Q: What does GFN1-xTB (tight binding) give for 2H-WSe2 in P63/mmc (+2.25% shear strain between [1-100] and [11-20])?
A: The energy relative to the unstrained cell is 2.362 meV/atom and the shear stress is 1.780 GPa.

Q: What does PBEsol give for GaAlSb2 in P3m1 (+2% uniaxial strain along [0001], other dimensions held)?
A: The energy relative to the unstrained cell is 3.486 meV/atom and the uniaxial stress, positive in tension is 2.159 GPa.

Task: estimate the PET-MAD-S 1.6 (machine-learned potential) result for orthorhombic lanthanum tantalate (under biaxial strain of -3% in the (100) plane).
Answer: energy relative to the unstrained cell 16.91 meV/atom and mean in-plane stress, positive in tension -7.059 GPa

Task: estimate the PET-OMat-S (machine-learned potential) result for CuNiRuTa in Pmmm, No. 47 (under biaxial strain of -1.6% in the (001) plane).
Answer: energy relative to the unstrained cell 8.851 meV/atom and mean in-plane stress, positive in tension -6.849 GPa

Q: What does MACE-MPA-0 (machine-learned potential) give for B1 zirconium mononitride (+6.75% [001]/[110] shear strain)?
A: The energy relative to the unstrained cell is 18.21 meV/atom and the shear stress is 7.170 GPa.

Q: What does PBEsol+D3 give for ordered Mg0.75Cd0.25O in Pmmm, No. 47 (uniaxial strain ∥ [100]: +0.75%)?
A: The energy relative to the unstrained cell is 0.431 meV/atom and the uniaxial stress, positive in tension is 1.745 GPa.

Q: What does MACE-MPA-0 (machine-learned potential) give for NiSbO2 in C2221, No. 20 (+3% [100] uniaxial strain, lateral dimensions fixed) (remark: doubtful: it relaxed to a cell whose proportions differ from the given one's by over 8%)?
A: The energy relative to the unstrained cell is 2.124 meV/atom and the uniaxial stress, positive in tension is 1.324 GPa.

Q: What does LDA give for SnCa2Se2S in Imm2, No. 44 (under biaxial strain of +1.5% in the (001) plane)?
A: The energy relative to the unstrained cell is 3.903 meV/atom and the mean in-plane stress, positive in tension is 1.675 GPa.

Q: What does LDA give for magnesium cyanamide in R-3m, No. 166 (-3% [11-20] uniaxial strain, lateral dimensions fixed)?
A: The energy relative to the unstrained cell is 5.151 meV/atom and the uniaxial stress, positive in tension is -5.355 GPa.

Q: What does rVV10 give for YHBrI in P63mc, No. 186 (+2% [0001] uniaxial strain, lateral dimensions fixed)?
A: The energy relative to the unstrained cell is 1.000 meV/atom and the uniaxial stress, positive in tension is 0.617 GPa.

Q: What does SevenNet-l3i5 (machine-learned potential) give for Sn2BaO3 in C2/c, No. 15 (+2.25% [001]/[010] shear strain)?
A: The energy relative to the unstrained cell is -0.438 meV/atom and the shear stress is 0.190 GPa.

Q: What does LAK give for MgCsRbBrCl3 in I4mm, No. 107 (under biaxial strain of +3% in the (001) plane)?
A: The energy relative to the unstrained cell is 7.528 meV/atom and the mean in-plane stress, positive in tension is 1.273 GPa.